DFT results

crystal	symmetry	case	functional	remark	isotropic ⁴⁵Sc hyperfine coupling a [MHz]	axial ⁴⁵Sc hyperfine coupling b (A∥ = a + 2b) [MHz]
rock-salt MgO	-	(V_O–Sc_Mg) defect complex, charge 0, spin 1/2, about C2v symmetry, nucleus: Sc with 5 O at 2.13 to 2.25 Å, part of the defect and with the most spin	DD-PBE0 on HSE06 geometries	transition-metal guests' couplings missed their lab check; the orbital term is left out, and may be large	-58.9	-35.2
3C-SiC	-	point defect Sc_Si, 3C polytype, charge 0, spin 1/2, about C3v symmetry, nucleus: Sc with 4 C at 2.10 to 2.17 Å, part of the defect, 2.17 Å from the atom with the most spin	DD-PBE0 on HSE06 geometries	transition-metal guests' couplings missed their lab check	22.2	31.0
rutile SnO₂	#136	point defect Sc_Sn, charge 0, spin 1/2, about Cs symmetry, nucleus: Sc with 6 O at 2.02 to 2.26 Å, part of the defect, 2.26 Å from the atom with the most spin	HSE06	transition-metal guests' couplings missed their lab check	-10.6	0.29
wurtzite AlN	#186	(V_Al–Sc_Al) defect complex, charge -2, spin 1/2, about C1 symmetry, nucleus: Sc with 5 N at 1.93 to 2.72 Å, part of the defect, 4.36 Å from the atom with the most spin	HSE06	transition-metal guests' couplings missed their lab check	-0.42	-0.25
monoclinic ZrO2	P21/c	Sc on Zr's site next to Sc on Zr's site, charge -1, spin 1/2, about C1 symmetry, nucleus: Sc with 7 O at 2.06 to 2.27 Å, part of the defect, 2.15 Å from the atom with the most spin	HSE06	transition-metal guests' couplings missed their lab check; this charge is never the stable one	-14.0	0.36